VFeP (space group Pnma) by r²SCAN (remark: metallic, and in good metals electrons carry most of the heat) -> bulk over shear modulus 1.64, longitudinal sound speed 7.79 km/s, transverse sound speed 4.52 km/s, mean sound speed 5.02 km/s, Debye temperature 666 K, minimum lattice thermal conductivity 1.9 W/(m K)
Mn2Co2Ir2GaSi (space group P-4m2) by r²SCAN (remark: metallic, and in good metals electrons carry most of the heat) -> bulk over shear modulus 2.35, longitudinal sound speed 5.45 km/s, transverse sound speed 2.84 km/s, mean sound speed 3.18 km/s, Debye temperature 407 K, minimum lattice thermal conductivity 1.1 W/(m K)
Sc₅ZrAs₆ (space group C2/m, monoclinic) by r²SCAN (remark: metallic, and in good metals electrons carry most of the heat) -> bulk over shear modulus 1.49, longitudinal sound speed 5.98 km/s, transverse sound speed 3.56 km/s, mean sound speed 3.94 km/s, Debye temperature 429 K, minimum lattice thermal conductivity 0.98 W/(m K)
Sr10As4O3 (space group I4/mmm) by r2SCAN+rVV10 (remark: metallic, and in good metals electrons carry most of the heat) -> bulk over shear modulus 1.77, longitudinal sound speed 4.28 km/s, transverse sound speed 2.43 km/s, mean sound speed 2.70 km/s, Debye temperature 273 K, minimum lattice thermal conductivity 0.58 W/(m K)
Ir₈Cu (space group I4/mmm, tetragonal) by r²SCAN (remark: metallic, and in good metals electrons carry most of the heat) -> bulk over shear modulus 1.89, longitudinal sound speed 5.26 km/s, transverse sound speed 2.93 km/s, mean sound speed 3.26 km/s, Debye temperature 403 K, minimum lattice thermal conductivity 1.1 W/(m K)
Cu4AuZn8 (space group I4/mmm) by r²SCAN (remark: metallic, and in good metals electrons carry most of the heat) -> bulk over shear modulus 2.13, longitudinal sound speed 4.45 km/s, transverse sound speed 2.39 km/s, mean sound speed 2.67 km/s, Debye temperature 333 K, minimum lattice thermal conductivity 0.90 W/(m K)
NiRhAs₆ (space group C2/m, monoclinic) by r²SCAN (remark: metallic, and in good metals electrons carry most of the heat) -> bulk over shear modulus 1.70, longitudinal sound speed 5.47 km/s, transverse sound speed 3.14 km/s, mean sound speed 3.49 km/s, Debye temperature 392 K, minimum lattice thermal conductivity 0.93 W/(m K)
C₂H₈N₈O₆Sr (space group C2/c, monoclinic) by r2SCAN+rVV10 -> bulk over shear modulus 3.47, longitudinal sound speed 4.79 km/s, transverse sound speed 2.18 km/s, mean sound speed 2.46 km/s, Debye temperature 342 K, minimum lattice thermal conductivity 1.1 W/(m K)
TiSbS₄ (space group P2/m, monoclinic) by r2SCAN+rVV10 (remark: metallic, and in good metals electrons carry most of the heat) -> bulk over shear modulus 1.55, longitudinal sound speed 4.26 km/s, transverse sound speed 2.51 km/s, mean sound speed 2.78 km/s, Debye temperature 296 K, minimum lattice thermal conductivity 0.66 W/(m K)
Na2Ni2B12O21 (space group C2/c) by r2SCAN+U -> bulk over shear modulus 1.41, longitudinal sound speed 6.51 km/s, transverse sound speed 3.93 km/s, mean sound speed 4.34 km/s, Debye temperature 604 K, minimum lattice thermal conductivity 1.7 W/(m K)
SrTe₂ (space group Pnma, orthorhombic) by r2SCAN+rVV10 -> bulk over shear modulus 1.60, longitudinal sound speed 3.58 km/s, transverse sound speed 2.09 km/s, mean sound speed 2.32 km/s, Debye temperature 215 K, minimum lattice thermal conductivity 0.42 W/(m K)
LiEuAsS₃ (space group P2₁/c, monoclinic) by r²SCAN -> bulk over shear modulus 1.64, longitudinal sound speed 4.01 km/s, transverse sound speed 2.32 km/s, mean sound speed 2.58 km/s, Debye temperature 275 K, minimum lattice thermal conductivity 0.62 W/(m K)
Rh₄Zn₃Sn (space group P4/mmm, tetragonal) by r²SCAN (remark: metallic, and in good metals electrons carry most of the heat) -> bulk over shear modulus 2.24, longitudinal sound speed 5.38 km/s, transverse sound speed 2.85 km/s, mean sound speed 3.18 km/s, Debye temperature 393 K, minimum lattice thermal conductivity 1.1 W/(m K)
Ni₁₉Ge₁₂ (space group C2, monoclinic) by r²SCAN (remark: metallic, and in good metals electrons carry most of the heat) -> bulk over shear modulus 2.79, longitudinal sound speed 5.43 km/s, transverse sound speed 2.68 km/s, mean sound speed 3.00 km/s, Debye temperature 387 K, minimum lattice thermal conductivity 1.1 W/(m K)
FeF₄ (space group P2₁/c, monoclinic) by r2SCAN+U+rVV10 -> bulk over shear modulus 1.50, longitudinal sound speed 3.91 km/s, transverse sound speed 2.32 km/s, mean sound speed 2.57 km/s, Debye temperature 336 K, minimum lattice thermal conductivity 0.92 W/(m K)
Lu2TiO5 (space group C2/c) by r²SCAN -> bulk over shear modulus 2.48, longitudinal sound speed 5.63 km/s, transverse sound speed 2.88 km/s, mean sound speed 3.23 km/s, Debye temperature 414 K, minimum lattice thermal conductivity 1.2 W/(m K)